Computed values

Within r²SCAN+rVV10, the (201) surface of Cs2CdGeTe4 (C2/c) (remark: perhaps lowered by a distortion) is found to have a surface energy of 0.27 J/m².